Simulation summary

crystal; space group; functional; result
Li2Mg; I4/mmm; vdW-DF-C09; ρλ along the c-axis 10.01 10⁻¹⁶ Ω m²
Na2Li; P-3m1; WC; "ρλ along the c-axis 14.33 10⁻¹⁶ Ω m²; ΔE_mix vs. Im-3m Li and Im-3m Na 37.37 meV/atom"
PdIr; No. 123; r2SCAN meta-GGA; ρλ along the c-axis 4.840 10⁻¹⁶ Ω m²
hcp Li; -; GGA-PBEsol; ρλ along the c-axis 9.406 10⁻¹⁶ Ω m²
AgLi; No. 123; revPBE; ρλ along the c-axis 10.44 10⁻¹⁶ Ω m²
Fe₃VTi₂; No. 164; GGA-PBEsol; "ρλ along the c-axis 9.108 10⁻¹⁶ Ω m²; TiFe–VFe mixing energy (Pm-3m endmembers as reference) 11.83 meV/atom"
SnAs; I4/mmm; GGA-PBE; ρλ along the c-axis 9.684 10⁻¹⁶ Ω m²
ZnAu; No. 166; GGA-PBEsol; ρλ along the c-axis 8.160 10⁻¹⁶ Ω m²
Be; No. 194; GGA-PBEsol; ρλ along the c-axis 24.44 10⁻¹⁶ Ω m²
PtAg; No. 123; GGA-PBE; ρλ along the c-axis 16.69 10⁻¹⁶ Ω m²
ordered Sn₀.₇₅Si₀.₂₅; No. 115; GGA-PBEsol; ρλ along the c-axis 8.925 10⁻¹⁶ Ω m²
AlB2-type LuB₂; -; GGA-PBEsol; ρλ along the c-axis 11.51 10⁻¹⁶ Ω m²
HgSr; No. 166; revPBE; ρλ along the c-axis 15.20 10⁻¹⁶ Ω m²
CaPb; P4/mmm; GGA-PBEsol; ρλ along the c-axis 31.98 10⁻¹⁶ Ω m²
Mo; R-3m; GGA-PBE; ρλ along the c-axis 6.100 10⁻¹⁶ Ω m²
AlCu; P4/mmm; GGA-PBEsol; ρλ along the c-axis 6.007 10⁻¹⁶ Ω m²